First-principles data

crystal & symmetry & method & result \\
\hline
cubic double perovskite Ba$_{2}$MgReO$_{6}$ & - & DFT-PBEsol & electronic DOS in a window of about ±0.2 eV centered on the Fermi energy 0.479 states/eV per atom; degree of spin polarisation around E$_{F}$ 36.79 %; max. atomic spin moment m$_{s}$ 0.409 μ_B \\
W2VS5Te & Cm & DFT (LDA) & total magnetic moment per atom 0.00 μB per atom \\
rhombohedral MoWO$_{3}$ & R3c & hybrid DFT (HSE06) & polycrystalline shear wave velocity 4.285 km s⁻¹; elastic-constant Debye temperature T$_{D}$ 650.0 K \\
orthorhombic CaLaCoNi & Amm2 & hybrid DFT (HSE06) & theoretical band gap E$_{g}$ 0.00 eV \\